Simulation summary

| crystal | space group | case | theory | result |
|---|---|---|---|---|
| Ca2BiO2(AsO4) | Cmc21, orthorhombic | - | HSE06 | calculated least direct gap 4.58 eV; calculated band gap with spin-orbit coupling 4.16 eV |
| La2B4O9 | P-1, triclinic | - | r2SCAN | depth of the self-trapped hole's level 2.21 eV; hole self-trapping energy 0.913 eV |
| SiTe3 | P21/c, monoclinic | - | HSE06 | calculated band gap 1.64 eV |
| Ni3B | Pnma | (021) surface, no spin | LDA | surface energy 2.91 J/m² |